* the reaction Al(CH2CHCH2)(N(CH3)2)* → Al(CH2CHCH2)* + N(CH3)2* on Al-terminated NiAl(100): r2SCAN+rVV10//rev-vdW-DF2 (remark: the same calculation in rev-vdW-DF2 missed its lab check) activation barrier relative to the adsorbed reactant 1.01 eV
* the reaction Al(Me-amd)(CH3)2* → Al(Me-amd)(CH3)* + CH3* on Al-terminated Ni2Al3(10-11), Me-amd: N,N'-dimethylacetamidinate: rev-vdW-DF2 (remark: this method missed its lab check) activation barrier relative to the adsorbed reactant 0.46 eV, transition-state energy referenced to the vapour-phase reactant -1.81 eV
* surface reaction cyclo[C(CH2CH3)(O)CHCCCH](a) → CH3CH2C(O)CHCCCH(a) on the Ir(100) facet: RPBE//rev-vdW-DF2 activation barrier relative to the adsorbed reactant 0.84 eV
* Cl transfer to the surface (RuCl4* → RuCl3* + Cl*) on the Al-terminated RuAl(100) slab with a preadsorbed H layer of 16.7 atoms nm⁻², A = 1.07 nm²: optB88-vdW//rev-vdW-DF2 (remark: the same calculation in rev-vdW-DF2 missed its lab check on clean surfaces' barriers; the layer rearranges into a higher form than its reference, and a lower one may exist; it may split as it lands) activation barrier relative to the adsorbed reactant 0.70 eV
* reaction Ni(dmap)2* → Ni(dmap)* + dmap* on Ni/Si-terminated NiSi(010) (axes b < a < c), dmap: 1-dimethylamino-2-propoxide: RPBE//rev-vdW-DF2 (remark: may include a sideways shift of the top layer, which this method favours; the top lies below the separated reactants or products) activation barrier relative to the adsorbed reactant -0.07 eV
* transfer of one chlorine atom from Al(CH3)2Cl* to the surface, leaving Al(CH3)2*, on Al/Rh-terminated RhAl(110) at an initial coverage of 15.8 Al* per nm², A = 1.01 nm²: r2SCAN+rVV10//rev-vdW-DF2 (remark: the same calculation in rev-vdW-DF2 missed its lab check on clean surfaces' barriers; the surface itself rearranges) activation barrier relative to the adsorbed reactant 0.30 eV, transition-state energy referenced to the vapour-phase reactant -1.01 eV, transition-state destabilisation relative to the clean surface, both energies referenced to the gas (positive = less stable) 0.82 eV
* reaction Ru(cymene)(chd)* → Ru(cyclo[CH2CHCHCHCHCH])(cymene)* + H* on Ru(0001) precovered with 5.7 CO per nm², 1.59 nm² cell, chd: 1,3-cyclohexadiene, cymene: p-cymene: RPBE//rev-vdW-DF2 (remark: the reactant is unbound in this method, so this means little) activation barrier relative to the adsorbed reactant 0.33 eV
* Hf(NH2)F3* dissociation into HfF3* and NH2* on the Hf/N-terminated HfN(100) surface: r2SCAN+rVV10//rev-vdW-DF2 (remark: the same calculation in rev-vdW-DF2 missed its lab check) activation barrier relative to the adsorbed reactant 1.19 eV
* reaction MoCp2Cl2* → MoCpCl2* + (Cp)* on Mo(110) precovered with 14.3 Al per nm², A = 1.75 nm²: r2SCAN+rVV10//rev-vdW-DF2 (remark: the same calculation in rev-vdW-DF2 missed its lab check on clean surfaces' barriers; only an estimate, as no saddle converged) activation barrier relative to the adsorbed reactant 0.82 eV, transition-state energy referenced to the vapour-phase reactant -0.91 eV
* reaction Al(N(CH3)2)(iPr-amd)* → Al(N(CH3)2)* + iPr-amd* on Al/Cu-terminated θ-CuAl2(101), iPr-amd: N,N'-diisopropylacetamidinate: optB88-vdW//rev-vdW-DF2 (remark: the same calculation in rev-vdW-DF2 missed its lab check; the saddle has no imaginary mode on a rigid slab; the surface itself rearranges; the barrier may be too low, as DFT didn't follow the whole path; DFT didn't follow the whole path) activation barrier relative to the adsorbed reactant 1.50 eV
* surface reaction SiH3Cl* → SiH2Cl* + H* over MnP-structured RhSi(011), Si-terminated, axes b < a < c, with a preadsorbed F density of 10.1 per nm², A = 1.58 nm²: optB88-vdW//rev-vdW-DF2 (remark: the same calculation in rev-vdW-DF2 missed its lab check on clean surfaces' barriers; the surface itself rearranges; the layer rearranges into a lower form than its reference; an adsorbed state may be short-lived; the layer has a lower arrangement that the search missed; the saddle has no imaginary mode on a rigid slab; counts from the reactant's rearranged layer; may include a further rebuilding of the surface; the saddle is mainly another motion than the bond's breaking) activation barrier relative to the adsorbed reactant 0.10 eV
* the reaction Rh(C2H4)2(Cp)* → Rh(C2H4)2* + (Cp)* on Rh(111) precovered with 5.1 O per nm², 1.57 nm² cell: r2SCAN+rVV10//rev-vdW-DF2 (remark: the same calculation in rev-vdW-DF2 missed its lab check on clean surfaces' barriers; the energy of spin polarization is rev-vdW-DF2's; only an estimate, as no saddle converged; the slab's lower magnetic state isn't used) activation barrier relative to the adsorbed reactant 0.89 eV
* reaction MoHCp2* → MoH(Cp)* + (Cp)* on Mo/Si-terminated tetragonal MoSi2(110): r2SCAN+rVV10//rev-vdW-DF2 (remark: the same calculation in rev-vdW-DF2 missed its lab check) activation barrier relative to the adsorbed reactant 0.50 eV
* elementary step SiH4* → SiH3* + H* on the Co/Si-terminated CoSi(100) surface precovered by 3.2 Me-amd nm⁻², 1.56 nm² cell, Me-amd: N,N'-dimethylacetamidinate: rev-vdW-DF2 (remark: this method missed its lab check on clean surfaces' barriers; it may split as it lands; the layer has a lower arrangement that the search missed) activation barrier relative to the adsorbed reactant 0.32 eV
* Mo3Si(110) surface reaction Si3H8* → SiH3SiHSiH3* + H* (Si-terminated slab, 8.9 at./nm² of preadsorbed Si), A = 1.35 nm²: r2SCAN+rVV10//rev-vdW-DF2 (remark: the same calculation in rev-vdW-DF2 missed its lab check on clean surfaces' barriers; the barrier may be too low, as DFT didn't follow the whole path) activation barrier relative to the adsorbed reactant 0.28 eV, E_a,rev (from separately adsorbed products) 1.57 eV, transition-state energy referenced to the vapour-phase reactant -0.27 eV
* the reaction Al(iPr-amd)Cl* → AlCl* + iPr-amd* on Al/Cu-terminated η2-CuAl(001) (axes b < c < a), iPr-amd: N,N'-diisopropylacetamidinate: rev-vdW-DF2 (remark: this method missed its lab check; DFT didn't follow the whole path) activation barrier relative to the adsorbed reactant 1.43 eV